First-principles data

aluminum arsenide (space group F-43m, #216), copper interstitial at the As-core 30-degree Shockley partial, Burgers vector 1/6⟨112⟩, line along ⟨110⟩, glide plane (111), core structure: glide set, with its core atoms paired along the line, one defect per 16.1 Å of line by r2SCAN meta-GGA (remark: this method missed its lab check in Si; includes the potential of a charged line, which depends on the cell) -> binding energy to the dislocation (positive if they attract, Fermi level at mid-gap, charge -1 at the core and +1 in the bulk) 1.34 eV, binding energy to the dislocation (positive if they attract, charge +1) -0.01 eV, binding energy to the dislocation (positive if they attract, charge -1) 3.12 eV
SiC (space group P63mc), Mg on Si's site at the Si core of the basal 90° Shockley partial, 4H polytype, Burgers vector 1/3⟨1-100⟩, line along ⟨11-20⟩, glide plane (0001), core structure: glide set, with the double-period reconstruction, one defect per 12.3 Å of line by HSE06 on r²SCAN geometries (remark: the same calculation in r2SCAN missed its lab check in Si) -> binding energy to the dislocation (positive if they attract, Fermi level 0.6 eV above the valence band) 3.66 eV, binding energy to the dislocation (positive if they attract, Fermi level 2.91 eV above the valence band) 1.26 eV
Si (space group Fd-3m), interstitial Pt at the 90° Shockley partial, Burgers vector 1/6⟨112⟩, line along ⟨110⟩, glide plane (111), core structure: glide set, with the single-period reconstruction, one defect per 15.4 Å of line by HSE06 on r²SCAN geometries (remark: the same calculation in r2SCAN missed its lab check; the clean core has a lower form, which was corrected for) -> binding energy to the dislocation (positive if they attract, Fermi level 0.1 eV above the valence band) 1.23 eV, binding energy to the dislocation (positive if they attract, Fermi level 0.98 eV above the valence band) 1.31 eV
GaAs (space group F-43m), Mg on Ga's site at the Ga core of the Frank partial of vacancy type, Burgers vector 1/3⟨111⟩, line along ⟨110⟩, fault plane (111), lowest core structure found, one defect per 16.0 Å of line by dielectric-dependent r²SCAN hybrid on r²SCAN geometries (remark: the same calculation in r2SCAN missed its lab check in Si; includes the potential of a charged line, which depends on the cell) -> binding energy to the dislocation (positive if they attract, charge -1) 0.70 eV
germanium (space group Fd-3m, #227), Pt_Ge at the 90° Shockley partial, Burgers vector 1/6⟨112⟩, line along ⟨110⟩, glide plane (111), core structure: glide set, with the single-period reconstruction, one defect per 16.1 Å of line by dielectric-dependent r²SCAN hybrid on r²SCAN geometries (remark: the same calculation in r2SCAN missed its lab check in Si; the clean core has a lower form, which was corrected for; an electronic state is unsure) -> binding energy to the dislocation (positive if they attract, charge 0) 1.27 eV
ZnO (space group P63mc), interstitial Na at the threading mixed (a+c) dislocation, Burgers vector 1/3⟨11-23⟩, line along [0001], glide plane (1-100), lowest core structure found, one defect per 10.4 Å of line by HSE06 on r²SCAN geometries (remark: the same calculation in r2SCAN missed its lab check in Si; may not be converged with the cell's size) -> binding energy to the dislocation (positive if they attract, Fermi level 0.14 eV above the valence band) 1.44 eV, binding energy to the dislocation (positive if they attract, Fermi level 2.45 eV above the valence band) 1.44 eV
aluminum nitride (space group P63mc, #186), O interstitial at the (a+c)-type threading dislocation of mixed character, b = 1/3⟨11-23⟩, line direction [0001], slip plane (1-100), lowest-energy core found, one defect every 10.0 Å along the line by r2SCAN meta-GGA (remark: this method missed its lab check in Si; may not be converged with the cell's size) -> binding energy to the dislocation (positive if they attract, charge 0) 5.12 eV, binding energy to the dislocation (positive if they attract, charge +1) 5.40 eV, binding energy to the dislocation (positive if they attract, charge -1) 5.39 eV, binding energy to the dislocation (positive if they attract, charge -2) 5.66 eV
elemental silver (space group Fm-3m, #225), substitutional Fe on the Ag site at the 1/2⟨110⟩ edge dislocation, slip vector 1/2⟨110⟩ on (111), line sense along ⟨112⟩, one defect per 9.9 Å of dislocation length by r²SCAN on PBEsol geometries (remark: this method missed its lab check) -> binding energy to the dislocation (positive if they attract) 0.05 eV
indium(III) phosphide (space group F-43m, #216), substitutional In on the P site at the In-core 30° Shockley partial, Burgers vector 1/6⟨112⟩, line along ⟨110⟩, glide plane (111), core structure: glide set, with its core atoms paired along the line, one defect per 16.7 Å of line by HSE06 on r²SCAN geometries (remark: the same calculation in r2SCAN missed its lab check in Si) -> binding energy to the dislocation (positive if they attract, Fermi level 0.83 eV above the valence band) 1.29 eV, binding energy to the dislocation (positive if they attract, Fermi level 1.33 eV above the valence band) 0.90 eV
gallium(III) phosphide (space group F-43m, #216), V_Ga at the Ga core of the 30° Shockley partial dislocation, Burgers vector 1/6⟨112⟩, line along ⟨110⟩, glide plane (111), core structure: glide set, with its core atoms paired along the line, one defect per 15.4 Å of line by HSE06 on r²SCAN geometries (remark: the same calculation in r2SCAN missed its lab check in Si; includes the potential of a charged line, which depends on the cell) -> binding energy to the dislocation (positive if they attract, Fermi level 0.71 eV above the valence band) 1.73 eV, binding energy to the dislocation (positive if they attract, Fermi level 1.96 eV above the valence band) 0.37 eV